Calculated properties

The reaction O-H* + SnBr4 → O-SnBr3* + HBr (first ligand exchange) on α-cristobalite SiO2(101) with a single-silanol density of 4.9 nm⁻² (1.63 nm² supercell) was studied in r²SCAN+rVV10, where its equilibrium length of the product's newly created Sn-O bond equals 1.95 Å.